Computed values

Formula & Space group & Case & Functional & Remark & Defect formation enthalpy with the Fermi energy at midgap [eV] \\
\hline
AgGaSiSe4 & I-4 & antisite Ga on the Ag sublattice (Ga_Ag), in the growth that favours it most & r2SCAN+rVV10 with HSE06 band edges & further charges may be stable & 1.57 \\
Sc2(SeO3)3 & P63/m & C on O's site, site 12i at 0.17 0.75 0.58, in the growth that favours it most & r2SCAN with HSE06 band edges & further charges may be stable & 5.82 \\